IrSnO₄ (space group #65), (100) surface, 6.6 Å thick film
functional: PBE
surface energy: 1.20 J/m2

Mg2Cd3SeTe4 (space group Cm), (010) surface, 6.9 Å film
functional: PBE
electron affinity: 3.68 eV

ordered CdS₀.₄Se₀.₂Te₀.₄ (space group #8), neutral vacant S site (site 1 of 2), 30-atom supercell, referenced to the pure elements
functional: LDA
defect formation energy: 3.33 eV

Mg₂Ag₅ (space group #12), (001) surface, 13.2 Å thick film
functional: PBE
surface energy: 0.99 J/m2

Mg3Au (space group P63/mmc), (0001) surface, 12.8 Å film
functional: PBE
density of states within about 0.2 eV of the Fermi level: 0.343 states/eV per atom

Ga2NP (space group P3m1)
functional: PET-MAD-S 1.6 (machine-learned potential)
volume: 15.6 Å³/atom

WZ InP, (112̄0) surface, 6.3 Å thick film
functional: HSE06@PBE
electron affinity: 3.98 eV
experiment: InP (F-43m): electron affinity 4.38 eV (p-type)

PbSiGe₂ (space group #115), Sb replacing Si, 1/8 substitution
functional: SevenNet-l3i5 (machine-learned potential)
substitution energy: 0.27 eV